When the reaction Ru(tmm)(CO)3 → Ru(tmm)(CO)2* + CO (Ru(tmm)(CO)3 = tricarbonyl(trimethylenemethane)ruthenium) at a full inhibitor layer of butyl(dimethylamino)dimethylsilane (bound by SiMe2(nBu)(NMe2) + H* → SiC6H15* + C2H7N; 0.7 per nm²) on SiOCH model surface of methylated a-SiO<sub>2</sub> (2.8 Si-CH<sub>3</sub>/nm², 1.4 OH/nm²) (1.45 nm² cell, gas at 10 Pa) is calculated with transition-state theory on ωB97M-V//r²SCAN+rVV10 (remark: not checked against measurements; one patch of a glass that a learned potential made; the slab may have a lower form; with estimated vibrations), the Arrhenius activation energy of desorption of the gaseous product (250 °C) is 0.21 eV and the log10 of the rate constant of desorption of the gaseous product in s⁻¹ (250 °C) is 12.0.